Crystal & System & Method & Remark & Theoretical energy gap [eV] \\
\hline
HfSSe (Se/Hf/S, bottom to top) atop monolayer HfSe$_2$, AbC BaC stacking & sites lettered from the bottom, anions in capitals, strained to a common lattice & r²SCAN+rVV10 & not checked against measurements & 0.81 \\